Calculated properties

## V2O5 in C2/m
PBEsol results
average of the 5 shortest interatomic distances from the V site: 1.825 Å